Crystal; Space group; Case; Functional; Remark; Result
InN; P63mc; I2 stacking fault on (0001), with 10×10²⁰ free holes per cm³; r2SCAN; -; normal displacement across the fault (positive for expansion) 0.036 Å
CHCHCCHCHC* on Ni(111); -; -; r2SCAN+rVV10//rev-vdW-DF2; the same calculation in rev-vdW-DF2 missed its lab check; formation energy with CH4(g) and H2(g) as reference states 7.44 eV